First-principles data

- the reaction CH3O* → HCHO* + H* on Si-terminated NbSi2(10-12): RPBE//rev-vdW-DF2 (remark: not checked against measurements; the surface itself rearranges) reaction energy for separately adsorbed reactants and products 0.51 eV
- the reaction Al(iPr-amd)(CH3)* → Al(iPr-amd)* + CH3* on Cu(111), iPr-amd: N,N'-diisopropylacetamidinate: optB88-vdW//rev-vdW-DF2 (remark: this method puts whole depositions too far uphill) reaction energy for separately adsorbed reactants and products 0.58 eV
- MoO<sub>2</sub>Cl<sub>2</sub>* → MoOCl<sub>2</sub>* + O* on Mo(111): optB88-vdW//rev-vdW-DF2 (remark: this method puts whole depositions too far uphill) reaction energy for separately adsorbed reactants and products -0.18 eV
- reaction Ti(CH3)(Cp)* → Ti(Cp)* + CH3* on N/Ti-terminated TiN(100): r²SCAN+rVV10//rev-vdW-DF2 (remark: this method puts whole depositions too far uphill) reaction energy for separately adsorbed reactants and products 1.05 eV
- methylated a-SiO<sub>2</sub> representing SiOCH, with surface densities of 2.8 nm⁻² for Si-CH<sub>3</sub> and 1.4 nm⁻² for OH, reaction O-H* + WF6 → O-WF5* + HF, 1.45 nm² cell: rev-vdW-DF2//r²SCAN+rVV10 (remark: not checked against measurements; one patch of a glass that a learned potential made; the slab may have a lower form) E(adsorbed products) − E(separated reactants) -0.22 eV, reaction energy to the fully separated products, referenced to the separated reactants -0.14 eV, ΔE<sub>des</sub> (gaseous product) 0.08 eV
- the reaction PH3* → PH2* + H* on Co/Si-terminated CoSi(100): optB88-vdW//rev-vdW-DF2 (remark: not checked against measurements) reaction energy for separately adsorbed reactants and products 0.24 eV
- amorphous Si3N4 with 4.3 NH2 and 4.3 NH per nm², reaction N-H* + HfCp(NMe2)3 → N-Hf(C5H5)(NMe2)2* + HNMe2 (HfCp(NMe2)3 = (cyclopentadienyl)tris(dimethylamido)hafnium) at a full inhibitor layer of butylamine (bound by BuNH2 → C4H11N*; 1.7 per nm²), 1.16 nm² cell: ωB97M-V//r²SCAN+rVV10 (remark: not checked against measurements; its edge-sharing tetrahedra may be unusually reactive; one patch of a glass that a learned potential made; the separated products may be too high; the slab has a lower form) reaction energy to the fully separated products, referenced to the separated reactants -0.79 eV
- otherwise H-covered Si(001) with a (2×1) reconstruction, reaction SiH2CH3* → SiH* + CH4(g) (elimination from an adsorbed fragment; the group's CH3 leaves with one of its own H atoms) at the two atoms of one dimer (Ge-SiH2CH3 and Ge-H), 2.36 nm² cell: r²SCAN+rVV10 (remark: not checked against measurements) reaction energy ΔE<sub>r</sub> to the isolated products 1.79 eV, reaction energy ΔE before by-product desorption, products adsorbed 1.67 eV, desorption energy of the volatile product 0.12 eV
- elementary step RhH(CO)* + * → RhH* + CO* on Rh(111): RPBE//rev-vdW-DF2 (remark: this method puts whole depositions too far uphill) reaction energy for separately adsorbed reactants and products -0.01 eV
- elementary step cyclo[CH<sub>2</sub>CH<sub>2</sub>CH<sub>2</sub>CH<sub>2</sub>CH<sub>2</sub>]_ads → cyclo[CH<sub>2</sub>CH<sub>2</sub>CH<sub>2</sub>CH<sub>2</sub>CH]_ads + H_ads at the Al-terminated Al<sub>3</sub>Ti(110) surface: optB88-vdW//rev-vdW-DF2 (remark: not checked against measurements) reaction energy for separately adsorbed reactants and products 0.53 eV
- methylated silica glass (SiCOH) with three Si atoms for every two methyl groups (simulation cell Si<sub>27</sub>C<sub>18</sub>O<sub>45</sub>H<sub>54</sub>), reaction Si-CH3 + H2 → Si-H + CH4 of one molecule with one Si-CH3 bond, mean over 3 typical bonds: rev-vdW-DF2 on r²SCAN+rVV10 geometries (remark: the same calculation in r2SCAN+rVV10 missed its lab check on reaction energies; the glass is a bond-switching model) energy of reaction (referenced to the free gas and pristine glass, with the byproduct desorbed to the gas phase, negative when favorable) -0.03 eV
- CH<sub>3</sub>CH(CH<sub>2</sub>)OH* → CH<sub>3</sub>C(CH<sub>2</sub>)OH* + H* on Ni(111): r²SCAN+rVV10//rev-vdW-DF2 (remark: not checked against measurements) reaction energy for separately adsorbed reactants and products -0.35 eV
- the reaction CH3OH* → CH3O* + H* on Si-terminated C54-TiSi2(111): RPBE//rev-vdW-DF2 (remark: not checked against measurements) reaction energy for separately adsorbed reactants and products -0.64 eV
- the reaction Ir(CH2CHCHCH2)(Cp)* → Ir(CH2CHCHCH2)* + (Cp)* on Ir(211): r²SCAN+rVV10//rev-vdW-DF2 (remark: this method puts whole depositions too far uphill) reaction energy for separately adsorbed reactants and products -1.92 eV
- MoI* dissociation into Mo* and I* on the Si-terminated (10-11) surface of hexagonal MoSi<sub>2</sub>: r²SCAN+rVV10//rev-vdW-DF2 (remark: this method puts whole depositions too far uphill; the surface itself rearranges) reaction energy for separately adsorbed reactants and products 0.83 eV
- fragmentation of surface-bound SiCl<sub>2</sub>N(C(CH<sub>3</sub>)(NCH(CH<sub>3</sub>)<sub>2</sub>))(CH(CH<sub>3</sub>)<sub>2</sub>) into the adsorbates N,N'-diisopropylacetamidinate and SiCl<sub>2</sub> on the cobalt/silicon-terminated (110) face of CoSi<sub>2</sub>, iPr-amd: N,N'-diisopropylacetamidinate: r²SCAN+rVV10//rev-vdW-DF2 (remark: not checked against measurements) reaction energy for separately adsorbed reactants and products -0.30 eV
- Co native oxide surface model: wurtzite CoO(0001), 5.7 OH/nm², all bridging, reaction Ru(dmbd)(CO)3 → C9H9O3Ru* + H* (by C-H scission; Ru(dmbd)(CO)3 = tricarbonyl(2,3-dimethylbutadiene)ruthenium), 1.40 nm² cell: HSE06-D3(BJ)//r²SCAN+rVV10 (remark: not checked against measurements) E(adsorbed products) − E(separated reactants) -0.10 eV
- reaction Ru(cyclo[C(CHCH3)CHCHCHCH])(EtCp)* → Ru(EtCp)* + cyclo[C(CHCH3)CHCHCHCH]* on Ru/Si-terminated CsCl-type RuSi(110): r²SCAN+rVV10//rev-vdW-DF2 (remark: this method puts whole depositions too far uphill) reaction energy for separately adsorbed reactants and products -0.87 eV
- reaction Co(acac)* → Co* + acac* on Co(0001), acac: acetylacetonate: RPBE//rev-vdW-DF2 (remark: this method puts whole depositions too far uphill) reaction energy for separately adsorbed reactants and products 0.09 eV
- the reaction MoOCl2* → MoCl2* + O* on Mo/N-terminated β-Mo2N(001): r²SCAN+rVV10//rev-vdW-DF2 (remark: this method puts whole depositions too far uphill) reaction energy for separately adsorbed reactants and products 0.46 eV
- Si(100)-(2×1):H with one H per dimer atom, reaction RuCpEt(CO)2 → Ru(C5H5)Et(CO)* + CO (RuCpEt(CO)2 = dicarbonyl(cyclopentadienyl)(ethyl)ruthenium), 1.18 nm² cell: rev-vdW-DF2//r²SCAN+rVV10 (remark: not checked against measurements) E(adsorbed products) − E(separated reactants) 0.29 eV, reaction energy to the fully separated products, referenced to the separated reactants 0.44 eV, ΔE<sub>des</sub> (gaseous product) 0.15 eV
- bare W(110), reaction [S]* + Ru(EtCp)2 → EtCp* + [S]Ru(EtCp)* (Ru(EtCp)2 = bis(ethylcyclopentadienyl)ruthenium) at a full inhibitor layer of butanethiol (bound by BuSH → C4H9* + S* + ½ H2; 2.7 per nm²), 1.48 nm² cell: r²SCAN+rVV10 (remark: not checked against measurements; a product has no bond to the surface, and might desorb; the separated products may be too high) reaction energy to the fully separated products, referenced to the separated reactants 6.56 eV
- amorphous Al<sub>2</sub>O<sub>3</sub> surface bearing 7.2 OH groups per nm², reaction Mo(CO)6 → Mo(CO)5* + CO at a full inhibitor layer of hexanethiol (bound by HexSH + OH* → C6H13S* + H2O; 4.5 per nm²), less one molecule per cell,, 1.11 nm² cell: r²SCAN+rVV10 (remark: not checked against measurements; one patch of a glass that a learned potential made; the slab has a lower form) reaction energy to the fully separated products, referenced to the separated reactants 0.98 eV
- reaction of adsorbed H<sub>2</sub> with adsorbed F to give adsorbed HF and adsorbed H on the Al-terminated (110) surface of Al<sub>3</sub>Ta: rev-vdW-DF2 (remark: not checked against measurements) reaction energy for separately adsorbed reactants and products 1.51 eV